{"compound": "freestanding (001)-oriented monoclinic ZrO₂ (P21/c) thin film with a thickness of 8 cation layers", "system": "F substituted for O at 2 F per O, 2 O replaced per 27 Å² on each face", "method": "r²SCAN+rVV10", "remark": "not checked against measurements", "cation sublattice layer spacing L1–L2 (L1 at the surface, both faces averaged) [Å]": 2.622, "cation sublattice layer spacing L2–L3 (L1 at the surface, both faces averaged) [Å]": 2.593, "cation sublattice layer spacing L3–L4 (L1 at the surface, both faces averaged) [Å]": 2.604, "cation sublattice layer spacing L4–L5 (L1 at the surface, both faces averaged) [Å]": 2.605}
{"compound": "free-standing Hf₀.₅Zr₀.₅O₂ slab (parent phase: polar orthorhombic Pca21, orientation: (110), cation layers: 8)", "system": "polar along c, Hf and Zr ordered in alternate layers, after adsorption of 1 H₂O on each face of the 37 Å² cell", "method": "r²SCAN+rVV10", "remark": "not checked against measurements", "cation sublattice layer spacing L1–L2 (L1 at the surface, both faces averaged) [Å]": 1.457, "cation sublattice layer spacing L2–L3 (L1 at the surface, both faces averaged) [Å]": 2.127, "cation sublattice layer spacing L3–L4 (L1 at the surface, both faces averaged) [Å]": 1.547, "cation sublattice layer spacing L4–L5 (L1 at the surface, both faces averaged) [Å]": 2.080}
{"compound": "freestanding (011)-oriented nonpolar Pbcn HfO₂ thin film with a thickness of 5 cation layers", "system": "pristine surface, indexed using lattice parameters 4.9, 5.7 and 5.2 Å", "method": "r²SCAN+rVV10", "remark": "not checked against measurements; it may have no barrier to the lower form; only metastable", "cation sublattice layer spacing L1–L2 (L1 at the surface, both faces averaged) [Å]": 1.753, "cation sublattice layer spacing L2–L3 (L1 at the surface, both faces averaged) [Å]": 1.946}